Calculated properties

Task: estimate the SG4 result for a (110) slab of orthorhombic In3Pt2Sr (Cmcm, orthorhombic) (13.5 Å thin film) (remark: doubtful: it includes the strain energy of another functional's geometry).
Answer: surface energy γ 1.0 J m-2